DFT results

At the r2SCAN molecular dynamics level, the recoil ejection of Mo from the surface of monolayer of MoS2, then modified (S replaced by 2 O: 5.7 per nm²) (surface-normal outward recoil, Mo with 3 Mo-S / 3 Mo-O bonds to the surface, 3.67 Å below the topmost atom, lateral cell 1.40 nm², 0 K) (remark: not checked against measurements; it probably has to squeeze past another atom) shows a threshold recoil energy of 16.0 eV and a ratio of the threshold recoil energy to the frozen-atom removal energy of 1.21. According to r2SCAN molecular dynamics, the recoil ejection of Br from the surface of clean Al(111) surface after addition of 4.8 Br/nm² (topmost Br, bonded to 1 surface Al atom, initial velocity along the outward normal, 0.83 nm² supercell, T = 0 K) (remark: this method missed its lab check on differences between elements' cohesive energies) has a threshold recoil energy (at which the Br leaves as Br3Al) of 3.85 eV. According to r2SCAN molecular dynamics, the recoil ejection of Ru from the surface of Ru(0001), with a quarter layer of O in hcp hollows (2×2) (Ru launched straight out along the surface normal, 9×Ru-Ru bonds, 1.23 Å under the highest atom, A = 1.01 nm², T = 0 K) (remark: this method missed its lab check on differences between elements' cohesive energies) has a threshold recoil energy of 7.70 eV and a ratio of the threshold recoil energy to the frozen-atom removal energy of 1.03. At the r2SCAN molecular dynamics level, the recoil ejection of SiF(NH2) from the surface of β-Si3N4 (0001) face with 6.0 NH2 and 6.0 NH per nm², with HF then added at 0.7 per nm² (surface-normal impulse toward the vacuum on all of SiF(NH2), linked to the slab by 2 Si–N bonds, its Si located 1.57 Å below the uppermost atom, 1.50 nm² cell at 0 K) (remark: not checked against measurements; may be off, as the trajectory didn't conserve energy well; a weaker kick sends it skimming sideways, and might free it in the end; the threshold for a recoil of one of its atoms alone could be quite different) shows a threshold recoil energy (at which the Si leaves as SiF(NH)(NH2)) of 13.0 eV. At the r2SCAN molecular dynamics level, the recoil ejection of Br from the surface of clean Mo(110) surface after addition of 10.7 Br/nm² (topmost Br, bonded to 1 surface Mo atom, initial velocity along the outward normal, 0.84 nm² supercell, T = 0 K) (remark: this method missed its lab check on differences between elements' cohesive energies; the fragment may still share charge with the slab where its flight was stopped) shows a threshold recoil energy of 2.40 eV and a ratio of the threshold recoil energy to the frozen-atom removal energy of 0.96. At the r2SCAN molecular dynamics level, the recoil ejection of Ga from the surface of bare GaP(110) (kick along the outward normal to the Ga atom, which has 3 Ga-P bonds to the surface and lies 0.60 Å below the highest atom, 1.25 nm² cell at 0 K) (remark: not checked against measurements) shows a threshold recoil energy of 6.88 eV and a ratio of the threshold recoil energy to the frozen-atom removal energy of 1.08. According to r2SCAN molecular dynamics, the recoil ejection of ZrF2 from the surface of fluorinated monoclinic ZrO2(001), with 7.5 bridging F per nm² (kick along the outward normal to the group ZrF2 as a whole with ligands that it shared with its neighbours, which has 4 Zr-O and 2 F-Zr bonds to the surface and whose Zr lies 1.14 Å below the highest atom, 1.07 nm² cell at 0 K) (remark: not checked against measurements; may be off, as the trajectory didn't conserve energy well; it passes close to another atom; a weaker kick sends it skimming sideways, and might free it in the end; the threshold for a recoil of one of its atoms alone could be quite different) has a threshold recoil energy (at which the Zr leaves as ZrF2O) of 13.4 eV. According to r2SCAN molecular dynamics, the recoil ejection of WH from the surface of clean W(110) surface after addition of 21.2 H/nm² (outward-normal kick to the whole WH group incl. shared ligands, 10 W-W, 3 W-H and 1 H-W bonds to the surface, W 1.21 Å below the highest atom, 0.85 nm² cell, 0 K) (remark: this method missed its lab check on differences between elements' cohesive energies; it passes close to another atom) has a threshold recoil energy (at which the W leaves as WH4) of 10.7 eV. According to r2SCAN molecular dynamics, the recoil ejection of O from the surface of reconstructed β-Ga2O3(010) without any termination (highest-lying O (2 O-Ga bonds to the surface) kicked 25° from the outward normal at a random open azimuth, 1.37 nm² in-plane cell, 0 K) (remark: not checked against measurements; a weaker kick sends it skimming sideways, and might free it in the end) has a threshold recoil energy of 9.01 eV and a ratio of the threshold recoil energy to the frozen-atom removal energy of 1.42. At the r2SCAN molecular dynamics level, the recoil ejection of H2O from the surface of fluorinated monoclinic HfO2(001), with 7.6 bridging F per nm², then modified (added HF: 5.7 per nm²) (H2O with 1 O-Hf bond to the surface given a translational kick straight out along the normal, its O starting 0.31 Å under the highest atom, in a 1.06 nm² cell at 0 K) (remark: not checked against measurements; may be off, as the trajectory didn't conserve energy well; the threshold for a recoil of one of its atoms alone could be quite different) shows a threshold recoil energy of 1.50 eV and a ratio of the threshold recoil energy to the frozen-atom removal energy of 0.85. At the r2SCAN molecular dynamics level, the recoil ejection of GaCl from the surface of GaN(0001), with three Cl for every four top Ga atoms (kick along the outward normal to the group GaCl as a whole with ligands that it shared with its neighbours, which has 3 Ga-N, 1 Ga-Cl and 1 Cl-Ga bonds to the surface and whose Ga lies 2.12 Å below the highest atom, 1.05 nm² cell at 0 K) (remark: not checked against measurements; may be off, as the trajectory didn't conserve energy well; it passes close to another atom; the threshold for a recoil of one of its atoms alone could be quite different) shows a threshold recoil energy (at which the Ga leaves as GaCl3) of 8.50 eV. According to r2SCAN molecular dynamics, the recoil ejection of OH from the surface of hydroxylated anatase TiO2(001), with 4.7 terminal OH per nm² (OH with 1 O-Ti bond to the surface given a translational kick straight out along the normal, its O starting 0.75 Å under the highest atom, in a 1.28 nm² cell at 0 K) (remark: not checked against measurements; the threshold for a recoil of one of its atoms alone could be quite different) has a threshold recoil energy of 5.60 eV and a ratio of the threshold recoil energy to the frozen-atom removal energy of 1.08.